With r2SCAN+rVV10, we obtain for monoclinic SnWSSe₃ [Pm, no. 6] a ΔEf of -0.4 eV atom⁻¹. With revTPSS, we obtain for Cs3Rb2CuBiSb [R3m] an electron band mass of 0.18 m_0. With AM05, we obtain for Na2LiNiH6 [Fm-3m] a N(E) within ~0.2 eV of EF of 0.249 states/eV per atom. With r²SCAN, we obtain for orthorhombic RePd₅ [Cmmm, no. 65] a cell length a of 3.898 Å, a cell length b of 11.67 Å, a lattice parameter c of 3.891 Å, a crystal density of 13.48 g/cm^3, an average distance from each atom to its closest neighbor of 2.697 Å and a minimum first-shell distance around Pd of 2.687 Å.